Computed values

LDA gives WMoO6 (P21/m) (remark: doubtful: it includes the strain energy of another functional's geometry) an energy of formation of -2.33 eV/atom. r2SCAN predicts that NaLiSe2 (P3m1) has an energy of formation of -0.98 eV/atom. MACE-MPA-0 (machine-learned potential) predicts that ordered Zn$_{0.5}$Cd$_{0.5}$Ga$_{0.5}$Al$_{1.5}$O$_4$ (R3m, #160) has an energy of formation of -2.46 eV/atom. PBE gives Bi$_2$FeAlO$_6$ (Fm$\bar{3}$m, #225) an energy of formation of -1.50 eV/atom. PBE+D3(BJ) predicts that Be4TeSe7 (F-43m) has an energy of formation of -0.22 eV/atom. r²SCAN+D3(BJ) predicts that NaHTi$_2$O$_5$ (Cm, #8) has an energy of formation of -2.64 eV/atom. WC predicts that ordered Cd$_{0.5}$Zn$_{0.5}$S (P$\bar{4}$m2, #115) has an energy of formation of -0.71 eV/atom. PBE gives Sc$_6$YN$_7$ (R$\bar{3}$m, #166) an energy of formation of -1.87 eV/atom.